Simulation summary

We ran r2SCAN meta-GGA on Hf6RhIn2 (P-62m) (remark: metallic, and in good metals electrons carry most of the heat) and found that its bulk-to-shear modulus ratio is 2.17, its v$_l$ is 4.00 km s⁻¹, its transverse sound velocity is 2.14 km s⁻¹, its average sound velocity is 2.39 km s⁻¹, its Debye temperature θ$_D$ is 257 K and its κ$_{min}$ is 0.60 W/m-K. When AcUN3 (Pm-3m) is calculated with r2SCAN meta-GGA, the E(VB) − E(VB−1) is 0.00 eV. We ran r2SCAN meta-GGA on FeCo$_{14}$Ni (Amm2) and found that its iron site moment is 2.98 μB and its nickel site moment is 0.78 μB. When As$_8$Te$_3$ (R$\bar{3}$m) is calculated with r2SCAN+rVV10, the CIELAB lightness L* is 86, the a* is 1, the b* (CIELAB color) is -5 and the CIE 1976 a,b chroma is 5. We ran r2SCAN meta-GGA on Fe$_2$Pd$_7$ (Fmmm) and found that its elastic modulus c$_{11}$ is 229 GPa, its elastic modulus c$_{12}$ is 167 GPa, its elastic modulus c$_{13}$ is 138 GPa, its elastic modulus c$_{22}$ is 226 GPa, its elastic modulus c$_{23}$ is 161 GPa and its elastic modulus c$_{33}$ is 233 GPa. We ran GW (G0W0 from r2SCAN) on ZnNiF$_6$ (R$\bar{3}$) and found that its calculated energy band gap is 3.58 eV. We ran r2SCAN+U on Ba$_2$ScWO$_6$ (C2/m) and found that its electron density-of-states effective mass is 2.5 m₀, its 300 K effective density of conduction-band states N$_C$ is 1e+20 per cm³, its energy offset of the next same-spin conduction band is 0.04 eV, its effective hole mass is 2.3 m₀, its valence-band density-of-states effective mass is 5.2 m₀ and its N$_V$ (300 K) is 3e+20 per cm³. We ran r2SCAN+rVV10 on CsNaCdS$_2$ (I$\bar{4}$m2) and found that its average electron effective mass is 0.29 m₀. We ran r2SCAN+rVV10 on Tl$_2$CdSiTe$_4$ (I$\bar{4}$2m) and found that its energy above the hull (EAH) is 0.0 meV per atom, its cohesive energy (E$_{coh}$) is 2.96 eV atom⁻¹, its density is 6.99 g/cc and its formation enthalpy with spin-orbit coupling is -0.308 eV atom⁻¹. Experimentally, Tl2CdSiTe4 (I-42m) has a density of 7.075 g/cm³ (tetragonal, X-ray density). We ran HSE06 hybrid DFT on K$_2$U$_7$O$_{22}$ (Pbam) and found that its calculated minimum direct energy gap is 3.47 eV, its calculated band gap with SOC is 2.98 eV and its calculated E$_g$^dir (with SOC) is 3.00 eV. When AgSn$_2$TeS$_3$ (R$\bar{3}$m) is calculated with r2SCAN+rVV10, the bulk elastic modulus is 49 GPa. When BaGaF$_5$ (C2/c) is calculated with r2SCAN meta-GGA, the 5p-projected electron count per Ba site in the occupied bands is 5.9, the centre of gravity of the occupied Ba 5p states with respect to the top of the valence band is -8.29 eV, the 4s-projected electron count per Ga site in the occupied bands is 0.4, the centre of gravity of the occupied Ga 4s states with respect to the top of the valence band is -4.57 eV, the 4p-projected electron count per Ga site in the occupied bands is 0.6 and the centre of gravity of the occupied Ga 4p states with respect to the top of the valence band is -2.57 eV. We ran r2SCAN meta-GGA on NaCaAlH$_6$ (F$\bar{4}$3m) and found that its cell volume per atom is 10.1 A^3/atom. We ran r2SCAN meta-GGA on YBC (C2/m) and found that its zz component of the Y electric-field-gradient tensor in its principal axis system is 3.45 ×10²¹ V/m², its (V$_{xx}$ − V$_{yy}$)/V$_{zz}$ at the Y site is 0.01, its zz component of the B electric-field-gradient tensor in its principal axis system is -2.91 ×10²¹ V/m², its (V$_{xx}$ − V$_{yy}$)/V$_{zz}$ at the B site is 0.02, its B quadrupolar coupling constant C$_Q$ (absolute value) is 2.85 MHz and its maximum boron nuclear quadrupole resonance (NQR) frequency is 1.43 MHz. When Ca$_5$Ag$_6$In (Immm) is calculated with r2SCAN meta-GGA, the 4d-projected electron count per Ag site in the occupied bands is 9.9, the E$_F$-referenced center of mass of the occupied Ag 4d partial DOS is -5.08 eV, the 5s-projected electron count per In site in the occupied bands is 1.6, the E$_F$-referenced center of mass of the occupied In 5s partial DOS is -5.31 eV, the 5p-projected electron count per In site in the occupied bands is 3.0 and the E$_F$-referenced center of mass of the occupied In 5p partial DOS is -2.33 eV. We ran r2SCAN+rVV10 on As4Se2S3 (C2/c) and found that its valence-band density-of-states effective mass is 1.6 m₀, its N$_V$ (300 K) is 5e+19 per cm³ and its E(VB) − E(VB−1) is 0.67 eV. We ran r2SCAN meta-GGA on RhRuTaO$_6$ (P4$_2$nm) and found that its energy above the hull (EAH) is 25 meV per atom, its cohesive energy (E$_{coh}$) is 5.92 eV atom⁻¹, its density is 8.08 g/cc and its formation enthalpy with spin-orbit coupling is -1.837 eV atom⁻¹. We ran r2SCAN+U on Mg$_2$Mn$_3$O$_8$ (Pmn2$_1$) and found that its bulk-to-shear modulus ratio is 2.17, its v$_l$ is 7.69 km s⁻¹, its transverse sound velocity is 4.11 km s⁻¹, its average sound velocity is 4.59 km s⁻¹, its Debye temperature θ$_D$ is 631 K and its κ$_{min}$ is 1.9 W/m-K. When K$_2$NaMnH$_6$ (Fm$\bar{3}$m) is calculated with r2SCAN meta-GGA, the formation energy is -0.23 eV atom⁻¹. When ordered Cd$_{0.5}$Zn$_{0.5}$Se (R3m) is calculated with r2SCAN+rVV10, the valence-band hole effective mass within the ab plane is 0.49 m₀ and the effective mass of holes in the c direction is 1.8 m₀. When CH6BeCl3P (Pc) is calculated with r2SCAN+rVV10, the formation energy is -0.68 eV atom⁻¹. When barium chromate(VI) (BaCrO$_4$) (P2$_1$/c) is calculated with r2SCAN meta-GGA, the hole effective mass at 17° from the a* axis is 5.0 m₀, the m$_h$* (∥ b) is 6.1 m₀ and the effective mass of holes at 17° to the c-axis is 12 m₀. We ran r2SCAN meta-GGA on tin-119 Mössbauer spectra of Ta$_4$Nb$_3$Sn (P4/mmm) and found that its Sn Mössbauer isomer shift with respect to CaSnO$_3$ or SnO$_2$ is 1.32 mm/s, its quadrupole splitting ΔE$_Q$ of Sn is -0.16 mm/s, its zz component of the Sn electric-field-gradient tensor in its principal axis system is 1.89 ×10²¹ V/m² and its (V$_{xx}$ − V$_{yy}$)/V$_{zz}$ at the Sn site is 0.00. We ran r2SCAN+rVV10 on C$_3$H$_2$N$_2$O$_3$ (P2$_1$/c) and found that its electron effective mass along [100] is 1.1 m₀ and its effective electron mass in the b direction is 41 m₀. We ran HSE06 hybrid DFT on Ba2SrO3 (P-3m1) and found that its calculated minimum direct energy gap is 3.73 eV and its calculated band gap with SOC is 3.69 eV. We ran r2SCAN meta-GGA on Sr2NiIrGa4 (Amm2) and found that its 3d-projected electron count per Ni site in the occupied bands is 8.9, its E$_F$-referenced center of mass of the occupied Ni 3d partial DOS is -1.83 eV, its 5d-projected electron count per Ir site in the occupied bands is 8.3, its E$_F$-referenced center of mass of the occupied Ir 5d partial DOS is -2.59 eV, its 4s-projected electron count per Ga site in the occupied bands is 1.2 and its E$_F$-referenced center of mass of the occupied Ga 4s partial DOS is -6.45 eV. When Sb$_3$SeBr$_4$Cl$_3$ (P3m1) is calculated with r2SCAN+rVV10, the average electron effective mass is 0.50 m₀. When YMg$_8$Cu$_4$ (I4/mmm) is calculated with r2SCAN meta-GGA, the number of electrons outside the atoms per formula unit is 0.28. When C$_{12}$H$_{20}$O$_4$ (P2$_1$) is calculated with r2SCAN+rVV10, the modulus of elasticity in shear is 7.4 GPa, the modulus of elasticity in tension is 18.5 GPa, the Poisson's coefficient ν is 0.25, the density is 1.41 g/cc, the inverse volume compressibility is 12.0 GPa and the universal anisotropy factor A$_U$ is 1.4. When LiBaBi (P63/mmc) is calculated with r2SCAN+rVV10, the cell volume per atom is 33.0 A^3/atom. We ran r2SCAN meta-GGA on Sc8SnSb5 (I-4) and found that its cell volume per atom is 23.7 A^3/atom. When ScCuSi (Pnma) is calculated with r2SCAN meta-GGA, the CIELAB lightness L* is 76, the a* is -1, the b* (CIELAB color) is 5 and the CIE 1976 a,b chroma is 5.